Computed values

According to LDA, TiNi2Pt in P4/mmm (+3% biaxial strain in the (001) plane) (remark: doubtful: the average over energy may be far from the value at the Fermi level itself, and can even change the other way) has a N(E) within ~0.2 eV of EF of 0.648 states/eV per atom.
According to LDA, Co5Ge2Ni2Si2 in P3m1 has a calculated energy band gap of 0.00 eV.
At the OFR2 level, Sc2AuGa3 in P3m1 shows a N(E) within ~0.2 eV of EF of 0.246 states/eV per atom.
At the GGA-PBEsol level, Rh4Sc2SnZn in R-3m shows an E_form of -0.87 eV/atom.
At the LDA level, Al3Se2 in R-3m shows an E_form of -0.34 eV/atom.
According to HSE, Co2NiSn in P4/mmm (remark: doubtful: it relaxed to a cell whose proportions differ from the given one's by over 8%) has a mean atomic volume of 13.5 A^3/atom.
According to sX-LDA, ordered HgSe0.5Te0.5 in P-4m2 (P-4m2 ordered phase, 33% dissimilar pairs) has a calculated energy band gap of 0.00 eV.
According to rMS-RPBEl, Se8Te3W in R-3m (remark: doubtful: it includes the strain energy of another functional's geometry) has an E_form of 0.04 eV/atom.
According to HSE, beta-MoB2 in R-3m has a N(E) within ~0.2 eV of EF of 0.244 states/eV per atom.
According to LAK, AgBa2CoN in P4/mmm has a N(E) within ~0.2 eV of EF of 0.444 states/eV per atom.
According to r²SCAN, Fe3Hf4Pt in Pmmm (ferromagnetic (100) sheets with alternating magnetization) has a mean atomic volume of 16.2 A^3/atom.
At the PET-OMat-S (machine-learned potential) level, CPb2Si11 in Imm2 shows an E_form of 0.34 eV/atom.